{"compound": "bixbyite-type Zr2ON2", "space_group": "Ibca, No. 73", "system": "neutral point defect Va(N), N-rich", "method": "r²SCAN", "formation energy [eV]": 3.92}
{"compound": "HfNb4C3NH", "space_group": "Cm, No. 8", "method": "PBEsol", "formation energy [eV/atom]": -0.85}